{"compound": "W₄Nb", "space_group": "C2/m, #12", "system": "(1 0 0) facet, 13.0 Å film", "method": "HSE06", "work function [eV]": 4.4}
{"compound": "Sn₄Pb₄Se₃Te₅", "space_group": "Cm, #8", "method": "HSE06", "formation energy [eV per atom]": -0.4}
{"compound": "In₅As₂Sb₃", "space_group": "Cm, #8", "system": "neutral Hᵢ, 30-atom cell", "method": "HSE06", "calculated gap between filled and empty levels [eV]": 0.000}
{"compound": "RbLiZnO2", "space_group": "C2/m", "system": "(100) surface, 14.3 Å film", "method": "BEEF-vdW", "ionization potential [eV]": 3.3}
{"compound": "Zr₃Hf₃C₂N₄", "space_group": "P3m1, #156", "system": "P_C (next to 6 Zr), 1 in 6", "method": "r2SCAN", "density of states within about 0.4 eV of the Fermi level [states/eV per atom]": 0.264}
{"compound": "Al₃NiCoRh", "space_group": "P3m1, #156", "method": "HSE06", "remark": "doubtful", "bulk modulus [GPa]": 168}
{"compound": "Ni₆Ir₂Mn", "space_group": "P-1, #2", "system": "(0 1 0) facet, 8.5 Å film", "method": "LDA", "remark": "not the ground state", "density of states within about 0.2 eV of the Fermi level [states/eV per atom]": 1.913, "spin polarisation near the Fermi level [%]": -2.37, "largest spin moment on one atom [μB]": 2.759}
{"compound": "TeAsI", "space_group": "P2₁/m, #11", "system": "sheet, 2 layers", "method": "r²SCAN+D3(BJ)", "cleavage energy [J/m²]": 0.3}